First-principles data

Calculations on WCo3Al2 in P4/mmm with RPA@r2SCAN yield an energy of formation of -0.3 eV/atom.
Calculations on Hf4Ni4BiSb3 in Fmm2 with OFR2 (remark: doubtful: it includes the strain energy of another functional's geometry) yield an energy of formation of -0.4 eV/atom.
With TM, we obtain for ZrHf4Co in P4/mmm (remark: doubtful: it includes the strain energy of another functional's geometry) an energy of formation of -0.1 eV/atom.
With PBEsol, we obtain for MnAl6Si2 in P-62m an energy of formation of -0.1 eV/atom.
With SevenNet-l3i5 (machine-learned potential), we obtain for Pd12In2AlGa in I4/mmm an energy of formation of -0.5 eV/atom.
With PBEsol, we obtain for RuNiPtAl in F-43m an energy of formation of -0.2 eV/atom.
In the lab, ScAl2 (Fd-3m) shows a formation enthalpy of -0.4892 eV/atom (reaction calorimetry). Calculations on ScAl2 in P6/mmm with LDA yield an energy of formation of -0.5 eV/atom.
Calculations on YTiPt6 in P4/mmm with WC (remark: doubtful: it includes the strain energy of another functional's geometry) yield an energy of formation of -1.0 eV/atom.
Calculations on Cd3Se2Te in P3m1 with MS2 (remark: doubtful: it includes the strain energy of another functional's geometry) yield an energy of formation of -0.5 eV/atom.
With rVV10, we obtain for TiReS3Se in R3m an energy of formation of -0.8 eV/atom.
Calculations on Hg3HfSe2Br6 in P21/c with PET-MAD-S 1.6 (machine-learned potential) yield an energy of formation of -1.0 eV/atom.
Calculations on Al3B5N5P3 in P3m1 with r2SCAN+D3(BJ) (remark: doubtful) yield an energy of formation of -0.3 eV/atom.